Computed values

| compound | symmetry | method | ε′(633 nm) | imaginary part of the dielectric constant at a wavelength of 633 nm |
|---|---|---|---|---|
| Al2ZnPt | Cmcm, #63 | r2SCAN | -3.2 | 23 |
| Sc3Ru3SiP2 | P-62m | r2SCAN | 9.1 | 26 |
| Rh4MgSr2Sb3 | P-4m2, #115 | r2SCAN | -1.1 | 16 |
| Zn3Ni2 | P4/mmm, #123 | r2SCAN | -8.7 | 15 |
| Zn2IrMgSr | P4/mmm, #123 | r2SCAN | 5.0 | 6.4 |
| SnIn3Ca4 | P4/mmm, #123 | r2SCAN | -11 | 9.5 |
| BiRuSc2 | P4/mmm, #123 | r2SCAN | -0.78 | 20 |
| Y6Au2Se3S | C2/m | r2SCAN | -1.4 | 9.4 |
| SnGa2In3Ba5 | P-6m2, #187 | r2SCAN | 0.51 | 22 |
| PaRuB4 | Cmmm | r2SCAN | 7.9 | 17 |
| PdOsLu2 | P4/mmm, #123 | r2SCAN | 0.67 | 20 |
| ordered Hf0.5Zr0.5Ir | Cmcm, #63 | r2SCAN | 5.6 | 22 |